DFT results

formula  symmetry  functional  result
Mg2In2Se5  P-3m1, #164  rev-vdW-DF2  elastic constant C13 16.17 GPa; elastic constant C33 54.73 GPa; elastic constant C44 11.17 GPa; Poisson's ratio (Hill average) 0.301
KLiS  P4/nmm, #129  TASK  calculated band gap 6.00 eV